[r²SCAN] SnSi13 [R3, rhombohedral]: formation energy = 0.03 eV atom⁻¹
[SCAN] WC-type NbN [P-6m2] (remark: doubtful: it includes the strain energy of another functional's geometry): formation energy = -1.33 eV atom⁻¹ [observed: NbN (phase not stated): formation enthalpy -235.1 kJ/mol (298 K)]
[PBE+D3(BJ)] TiMo3Se4Te4 [P3m1]: formation energy = -0.54 eV atom⁻¹
[LDA] TaGeSi [I4mm] (remark: doubtful: it includes the strain energy of another functional's geometry): formation energy = -0.34 eV atom⁻¹
[SCAN] Nb3VO8 [C2/m, monoclinic] (remark: doubtful: it includes the strain energy of another functional's geometry): formation energy = -2.87 eV atom⁻¹
[PBEsol] LiScS2 [R-3m, rhombohedral]: formation energy = -1.83 eV atom⁻¹
[PBE+U] Er2Mn3Sb3O14 [C2/m, monoclinic]: formation energy = -2.48 eV atom⁻¹
[AM05] Hf3Mo3CN5 [P3m1] (remark: doubtful: it includes the strain energy of another functional's geometry): formation energy = -1.10 eV atom⁻¹
[MS2] Ag3Ga4 [Amm2, orthorhombic] (remark: doubtful: it includes the strain energy of another functional's geometry): formation energy = 0.03 eV atom⁻¹
[PET-MAD-S 1.6 (machine-learned potential)] Pb2CGe [P3m1, trigonal] (remark: doubtful: it includes the strain energy of another functional's geometry): formation energy = 1.01 eV atom⁻¹
[r²SCAN] Sn2GeGa5 [P3m1]: formation energy = 0.14 eV atom⁻¹
[PBEsol] In5PAsSb3 [R3m, rhombohedral]: formation energy = -0.08 eV atom⁻¹
[PBE] Ba6GaN5 [P63/mcm, hexagonal]: formation energy = -0.43 eV atom⁻¹
[PBE] GeSiO4 [P-3m1]: formation energy = -2.09 eV atom⁻¹
[vdW-DF-C09] ZrPbTe4 [Cmc21, orthorhombic] (remark: doubtful: it includes the strain energy of another functional's geometry): formation energy = -0.49 eV atom⁻¹
[PBE] La2MnSiO6 [P-1, triclinic] (remark: not the ground state): formation energy = -2.80 eV atom⁻¹
[LAK] In2Sb2S3Te3 [Cm, monoclinic] (remark: doubtful: it includes the strain energy of another functional's geometry): formation energy = -0.31 eV atom⁻¹
[PBEsol] GeZr2SnO8 [Amm2, orthorhombic]: formation energy = -2.52 eV atom⁻¹
[PET-OMat-S (machine-learned potential)] Mg14WGa [Amm2]: formation energy = 0.13 eV atom⁻¹
[LAK] HfZrTiN3 [P3m1, trigonal] (remark: doubtful: it includes the strain energy of another functional's geometry): formation energy = -1.80 eV atom⁻¹
[PBE] GeSc2Te4 [I-4m2, tetragonal] (remark: doubtful: it includes the strain energy of another functional's geometry): formation energy = -0.90 eV atom⁻¹
[optB86b-vdW] InAlO3 [Pm-3m]: formation energy = -2.09 eV atom⁻¹
[PBEsol] HfSnSe4 [P2/m, monoclinic] (remark: doubtful: it includes the strain energy of another functional's geometry): formation energy = -0.83 eV atom⁻¹
[r²SCAN] NaBr [P63/mmc, hexagonal], from an initial WZ structure: formation energy = -1.85 eV atom⁻¹ [observed: NaBr (Fm-3m): formation enthalpy -1.8729 eV/atom (single crystal, 298.15 K, solution calorimetry)]